Calculations on the Mg-Rh-Bi compound MgRhBi (F-43m, #216) with DFT (r2SCAN) yield a mean Bader effective charge QB of Mg of 1.57 e, a mean Bader effective charge QB of Rh of -1.42 e and a mean Bader effective charge QB of Bi of -0.15 e.
Calculations on Fr2GaAlSe4 (C2) with r2SCAN+rVV10 yield a hole eff. mass (10° from c) of 1.2 m₀, a hole effective mass at 10° from the normal to the bc plane of 1.5 m₀ and a mh* along b of 48 m₀.
With DFT (r2SCAN), we obtain for ZrPd6Pt2 (P42/mnm) a Zr-4d N(EF) per eV per Zr atom of 0.21, a Pd-4d N(EF) per eV per Pd atom of 0.94 and a Pt-5d N(EF) per eV per Pt atom of 1.10.
With r2SCAN shifted to the HSE06 gap, we obtain for rubidium strontium plutonium oxide (Rb2SrPu2O7) (I4/mmm, #139) a refractive index at 589 nm (E ⊥ c) of 2.13 and a refractive index along the c axis at 589 nm of 2.14.
Calculations on the Sr-Sc-Pt-Zn compound SrScPt2Zn (I-4m2, #119) with DFT (r2SCAN) yield a 3d orbital population per Sc atom (occupied states) of 1.9, a band center ε_3d − EF of occupied Sc states of -2.63 eV, a 5d orbital population per Pt atom (occupied states) of 9.2, a band center ε_5d − EF of occupied Pt states of -3.46 eV, a 3d orbital population per Zn atom (occupied states) of 10 and a band center ε_3d − EF of occupied Zn states of -7.29 eV.
Calculations on the Mn-Rh-In compound Mn2Rh3In (Cmmm, #65) with DFT (r2SCAN) yield a theoretical bandgap energy of 0.00 eV.
With r2SCAN+rVV10, we obtain for strontium calcium telluride (SrCa2Te3) (Immm, #71) a K0 of 40 GPa.
Calculations on strontium actinium cobalt oxide (SrAcCoO4) (Ama2, #40) with r2SCAN+U yield an electric field gradient Vzz at Sr of -2.45 ×10²¹ V/m², a strontium electric field gradient (EFG) asymmetry parameter of 0.52, a modulus of the strontium nuclear quadrupole coupling e²Qq/h of 18.1 MHz, a highest NQR transition frequency for Sr of 2.95 MHz, an electric field gradient Vzz at Co of 10.8 ×10²¹ V/m² and a cobalt electric field gradient (EFG) asymmetry parameter of 0.45.
Calculations on antiperovskite Mn3PdN (Pm-3m, #221) with DFT (r2SCAN) yield an average QTAIM atomic volume of Mn of 10.9 Å^3, an average QTAIM atomic volume of Pd of 20.6 Å^3 and an average QTAIM atomic volume of N of 9.7 Å^3.
Calculations on calcium rhodium selenide (CaRh6Se8) (R-3, #148) with DFT (r2SCAN) yield an imaginary part of the interband dielectric function at 3 eV of 11 and an imaginary part of the interband dielectric function at 5 eV of 5.6.
With DFT (r2SCAN), we obtain for LiSr2OsN4 (P21/m) a cell volume per atom of 14.8 Å³ per atom.
With hybrid DFT (HSE06), we obtain for C28H18Eu2N4O16S2 (P-1, #2) a theoretical smallest direct gap of 1.46 eV.
Calculations on potassium bismuth chromium selenide (K3Bi2CrSe6) (C2/m, #12) with r2SCAN+rVV10 shifted to the HSE06 gap yield an index of refraction at 589 nm for light polarized perpendicular to the ab-plane of 2.85, an index of refraction at 39° to the b-axis for a wavelength of 589 nm of 3.39 and a refractive index at 589 nm in a direction 39° from the a axis of 3.41.
With DFT (r2SCAN), we obtain for zinc platinum plutonium oxide (ZnPtPuO6) (P-31c, #163) a total magnetic moment per atom of 0.00 Bohr magnetons per atom.
With DFT (r2SCAN), we obtain for the Y-Rh-Pt-In compound Y2RhPtIn4 (Amm2, #38) a lightness (L*) of 76, a CIELAB a* of 3, a color parameter b* of 0.00 and a chroma (C*ab) of 3.
Calculations on the Ca-Mg-In compound Ca4MgIn3 (R-3m, #166) with DFT (r2SCAN) yield an imaginary part of the interband dielectric function at 3 eV of 6.9 and an imaginary part of the interband dielectric function at 5 eV of 2.9.